Simulation summary

Within r²SCAN molecular dynamics, the recoil ejection of I from the surface of (111)-oriented Si slab terminated with one H per top atom and then given 7.8 I-for-H substitutions per nm² (individual trajectory of iodine recoiling perpendicularly outward from the very top of the slab, initial kinetic energy 3.238 eV, 1 I–Si bond to the surface, 0 K, 1.15 nm² cell) is found to have an atomic-sphere-projected spin magnetic moment of the iodine at 23.68 fs into the trajectory of 0.00 μ_B, an atomic-sphere-projected spin magnetic moment of the iodine at 51.5 fs into the trajectory of 0.00 μ_B, an atomic-sphere-projected spin magnetic moment of the iodine at 87.27 fs into the trajectory of 0.19 μ_B, an atomic-sphere-projected spin magnetic moment of the iodine at 131 fs into the trajectory of 0.37 μ_B and an atomic-sphere-projected spin magnetic moment of the iodine at 178.69 fs into the trajectory of 0.32 μ_B.